First-principles data

Cr2FeS4 [No. 12], under 6 GPa | r2SCAN | density of states within about 0.2 eV of the Fermi level 0.536 states/eV per atom